First-principles data

bare NiAl(110), surface Al atom (bonded to 6 Ni and 4 Al, and to Cl of the adsorbate; level with the adsorbate-free surface's top heavy atom; one of 2 alike) beside reacted SiH3Cl (split into SiH3 (on Ni) and Cl (on Al and Ni)), coverage 1.08 per nm² | r2SCAN+rVV10 (remark: other products may be lower) | shortest Al-Ni bond distance 2.44 Å | maximum Al–Ni bond length 2.57 Å | shortest Al–Al bond 2.81 Å | max. Al-Al bond distance 2.93 Å | substrate–adsorbate bond distance d(Al–Cl) 2.50 Å